Calculated properties

Q: What does DFT (PBEsol) give for Ca-alloyed SrTiO3 perovskite with 4 Ca on the Sr sublattice per 8 formula units (disorder represented by one quasirandom cell (P1), (111) film with both in-plane strains at +2%) (remark: not checked against measurements)?
A: The ⟨σ_∥⟩ (tension positive) is 6.0 GPa.